At the transition-state theory on HSE06-D3(BJ)//r2SCAN+rVV10 level, the reaction P(SiH3)3(g) + Cl* → P(SiH3)2* + SiH3Cl(g) (exchange with a surface group; the two bonds swap partners) at a surface Si atom on Cl:Si(111) surface (1.15 nm² cell) (remark: not checked against measurements) shows a log10 of the rate constant of crossing the barrier in s⁻¹ (from the adsorbed state, 800 °C) of -5.3 and a log10 of the rate constant of crossing the barrier in s⁻¹ (from the adsorbed state, 1000 °C) of -3.2.